DFT results

crystal, system, functional, remark, reaction energy from total electronic energies [eV], reaction Gibbs energy at 200 °C with all gaseous species at partial pressures of 1 bar [eV], reaction Gibbs energy at 300 °C with all gaseous species at partial pressures of 1 bar [eV], reaction Gibbs energy at 400 °C with all gaseous species at partial pressures of 1 bar [eV]
reaction MoH2(EtCp)2(g) + 14 HCOOH(g) → Mo(s) + 28 CO(g) + 24 H2(g), -, RPBE//rev-vdW-DF2, "this method missed its lab check, putting depositions too far uphill", 30.08, -0.52, -5.63, -10.78
the reaction Rh(EtCp)(cod)(g) + 39/2 HCHO(g) → Rh(s) + 39/2 CO(g) + 15 CH4(g), "cod: 1,5-cyclooctadiene", optB88-vdW//rev-vdW-DF2, "this method missed its lab check, putting depositions too far uphill", -7.80, -18.00, -20.00, -21.98
the reaction 9/2 Mo(s) + CH3CH2I(g) → 2 Mo2C(s) + 1/2 MoI2(s) + 5/2 H2(g), -, optB88-vdW//rev-vdW-DF2, not checked against measurements, -1.21, -2.32, -2.45, -2.58
reaction Ir(C2H4)2(acac)(g) + AlH3(N(CH3)3)(g) → Ir(s) + AlH2(acac)(g) + N(CH3)3(g) + 2 C2H4(g) + 1/2 H2(g), acac: acetylacetonate, r2SCAN+rVV10//rev-vdW-DF2, "this method missed its lab check, putting depositions too far uphill", -1.44, -3.43, -3.81, -4.18
reaction Ti(N(CH3)2)3Cp(g) + 2 SiH4(g) → TiSi2(s) + 3 CH3NCH2(g) + 5/2 C2H4(g) + 3 H2(g), -, rev-vdW-DF2, "this method missed its lab check, putting depositions too far uphill", 3.76, -0.38, -1.18, -1.98
the reaction Ni(dmap)2(g) + 3 SiH2Cl2(g) → NiSi2(s) + CH3N(CH3)CH2C(CH3)O(g) + CH3NCH2(g) + SiCl2(g) + 3/2 C2H2(g) + 5/2 H2(g) + 4 HCl(g) + H2O(g), dmap: 1-dimethylamino-2-propoxide, rev-vdW-DF2, "this method missed its lab check, putting depositions too far uphill", 8.60, 1.91, 0.69, -0.54
reaction Ru(EtCp)(dmpd)(g) + 38 O3(g) → Ru(s) + 14 CO2(g) + 38 O2(g) + 10 H2O(g), "dmpd: 2,4-dimethylpentadienyl", rev-vdW-DF2, "this method missed its lab check, putting depositions too far uphill", -128.40, -143.75, -147.09, -150.33
reaction Pt(MeCp)(CH3)3(g) + 1/2 Si2H6(g) → PtSi(s) + cyclo[C(CH2)CHCHCHCH](g) + 3/2 C2H4(g) + 7/2 H2(g), -, rev-vdW-DF2, "this method missed its lab check, putting depositions too far uphill", 0.03, -3.11, -3.64, -4.19